## SbGa3Se4TeS in No. 8
HSE06 results
remark: doubtful: the cell and its end members may not have kept one structure
ΔE_mix vs. Cm SbGa3Se4Te2 and Cm SbGa3Se4S2: 23.26 meV per atom